{"compound": "BaPbMnS3", "space_group": "Cmcm", "method": "hybrid DFT (HSE06)", "computed band gap [eV]": 2.34}
{"compound": "HoNiSi2", "space_group": "Cmcm, #63", "method": "DFT (r2SCAN)", "bulk modulus [GPa]": 135}
{"compound": "Ca3Si4", "space_group": "Immm, #71", "method": "DFT (r2SCAN)", "bulk modulus [GPa]": 61}
{"compound": "MgRh2Ge2", "space_group": "P21/m", "method": "DFT (r2SCAN)", "nearest neighbours (Rh–Ge) [Å]": 2.37, "nearest neighbours (Mg–Rh) [Å]": 2.71}
{"compound": "KAgCuCl5", "space_group": "C2/c, #15", "method": "r2SCAN+U+rVV10", "energy above hull [meV/atom]": 66, "density [g/cm³]": 3.21}
{"compound": "Pd9Ag2Sn", "space_group": "P4/mmm, #123", "method": "DFT (r2SCAN)", "electrons per atom (filled shells, Sn 5p)": 2.4, "band centre from the Fermi level (filled shells, Sn 5p) [eV]": -4.31}
{"compound": "NaLi2IBr2", "space_group": "Cmc21, #36", "method": "r2SCAN+rVV10", "computed least direct gap [eV]": 4.85, "computed band gap with spin-orbit coupling [eV]": 4.61}
{"compound": "La2Rh4Ge3Si", "space_group": "P-4m2, #115", "method": "DFT (r2SCAN)", "interband ε2 (3 eV)": 11, "interband ε2 (5 eV)": 8.4}